Q: What does r2SCAN+rVV10 give for ZrTa2C2 (R-3m, rhombohedral)?
A: The magnetic moment per atom is 0.00 μ_B/atom.

Task: estimate the DFT (r2SCAN) result for TaFe2B2 (I4/mmm, tetragonal) (remark: the magnetic order is undecided).
Answer: magnetic moment per atom 0.86 μ_B/atom